First-principles data

[r2SCAN-D4//ωB97X-D3(BJ)] product complex in the Zr(SiCl3)F3 + SiCl3F silylation channel of the gas-phase ZrF4 + Si2Cl6 reaction, 2S+1 = 1 (remark: not checked against measurements): H_rel (298 K, separated reactants as zero) = 38.6 kJ/mol
[ωB97M-V//ωB97X-D3(BJ)] precursor complex for the gas-phase RuCl2(CO)3 + SiCl2 → Ru(SiCl3)Cl(CO)3 insertion, 2S+1 = 1 (remark: not checked against measurements): H_rel (298 K, separated reactants as zero) = -143.6 kJ/mol
[PBE0-D3(BJ)//ωB97X-D3(BJ)] reactant-side complex of the gas-phase abstraction V(N(CH3)2)4 + CH3 = V(CH3NCH2)(N(CH3)2)3 + CH4, triplet electronic state (remark: not checked against measurements): H_rel (298 K, separated reactants as zero) = -6.2 kJ/mol
[ωB97M-V//ωB97X-D3(BJ)] intermediate in the gas-phase formation of Ir(CH3)F5 and Ga(CH3)2F from IrF6 and Ga(CH3)3 via ligand exchange, quartet state, no reacting bonds besides the old Ir-F and the new Ga-F (remark: not checked against measurements; strong spin-orbit coupling is left out): H_rel (298 K, separated reactants as zero) = -198.0 kJ/mol
[PBE0-D3(BJ)//ωB97X-D3(BJ)] gas-phase NiCl2 + SiF2 → Ni(SiClF2)Cl insertion intermediate, spin multiplicity 3, containing both old and new bonds (remark: not checked against measurements): H_rel (298 K, separated reactants as zero) = -113.3 kJ/mol
[PBE0-D3(BJ)//ωB97X-D3(BJ)] pre-reaction complex of the gas-phase ligand exchange ScCl3 + SiF4 → ScCl2F + SiClF3, 2S+1 = 1 (remark: not checked against measurements): H_rel (298 K, separated reactants as zero) = -47.0 kJ/mol
[PBE0-D3(BJ)//ωB97X-D3(BJ)] product complex of the gas-phase abstraction Co(tmeda)Cl2 + O → Co(CH3N(CH2)CH2CH2N(CH3)CH3)Cl2 + OH, quartet; tmeda: tetramethylethylenediamine (remark: not checked against measurements): H_rel (298 K, separated reactants as zero) = -308.4 kJ/mol
[r2SCAN-D4//ωB97X-D3(BJ)] product complex for the gas-phase ligand-exchange reaction ReCl5 + Al(CH3)3 → Re(CH3)Cl4 + Al(CH3)2Cl, triplet electronic state (remark: not checked against measurements; strong spin-orbit coupling is left out): H_rel (298 K, separated reactants as zero) = -183.3 kJ/mol
[PBE0-D3(BJ)//ωB97X-D3(BJ)] precursor complex for the gas-phase ReCl5 + SiCl2 → Re(SiCl3)Cl4 insertion, triplet electronic state (remark: not checked against measurements; strong spin-orbit coupling is left out): H_rel (298 K, separated reactants as zero) = -55.1 kJ/mol
[PBE0-D3(BJ)//ωB97X-D3(BJ)] precursor complex for the gas-phase SiCl(CH3)3 + GeH2 → CH3GeH2SiCl(CH3)CH3 insertion, 2S+1 = 1 (remark: not checked against measurements): H_rel (298 K, separated reactants as zero) = -48.6 kJ/mol
[PBE0-D3(BJ)//ωB97X-D3(BJ)] product complex for the gas-phase ligand-exchange reaction InF3 + TiCl4 → InClF2 + TiCl3F, 2S+1 = 1 (remark: not checked against measurements): H_rel (298 K, separated reactants as zero) = -207.1 kJ/mol
[PBE0-D3(BJ)//ωB97X-D3(BJ)] intermediate in the gas-phase formation of WBr4I and AlBrI2 from WBr5 and AlI3 via ligand exchange, doublet intermediate bearing both the old and the new bond (remark: not checked against measurements; strong spin-orbit coupling is left out): H_rel (298 K, separated reactants as zero) = -102.8 kJ/mol
[PBE0-D3(BJ)//ωB97X-D3(BJ)] the product complex of the gas-phase ligand exchange MoOCl4 + Ga(CH3)3 → MoO(CH3)Cl3 + Ga(CH3)2Cl, singlet (remark: not checked against measurements): H_rel (298 K, separated reactants as zero) = -123.4 kJ/mol
[r2SCAN-D4//ωB97X-D3(BJ)] an intermediate of the gas-phase ligand exchange ReCl5 + AlH(CH3)2 → ReHCl4 + Al(CH3)2Cl, triplet, with both the old and the new bonds, off the path (remark: not checked against measurements; strong spin-orbit coupling is left out): H_rel (298 K, separated reactants as zero) = -165.7 kJ/mol
[PW6B95-D3(BJ)//ωB97X-D3(BJ)] the reactant complex of the gas-phase abstraction Ru(cymene)(chd) + OH → Ru(cyclo[C(CH(CH2)(CH3))CHCHC(CH3)CHCH])(chd) + H2O, doublet; chd: 1,3-cyclohexadiene, cymene: p-cymene (remark: not checked against measurements): H_rel (298 K, separated reactants as zero) = -124.9 kJ/mol
[PW6B95-D3(BJ)//ωB97X-D3(BJ)] reactant complex of the gas-phase abstraction Pt(CH3)3Cp + F → Pt(CH2)(CH3)2Cp + HF, 2S+1 = 2 (remark: not checked against measurements): H_rel (298 K, separated reactants as zero) = -170.4 kJ/mol